ZnSr2Ba, (110)-oriented film, about 8 Å thick, orientation given in the ordered crystal's axes, with lanthanum in place of the outermost barium by HSE12s+SOC -> work function φ 2.70 eV
InLaMgSr, (110)-oriented film, thickness of about 14 Å, with substitution of the outermost In by Hg by DFT (r2SCAN) -> work function φ 2.99 eV